Simulation summary

Y2GaSi2, (100) thin film, about 8 Å thick (on the ordered crystal's own axes) by HISS -> electronic density of states near the Fermi level (within about 0.2 eV) 0.363 states/eV per atom
LiLuF4 (I41/a), (001) surface, 10.5 Å film by hybrid DFT (HSE06) -> IP 10.4 eV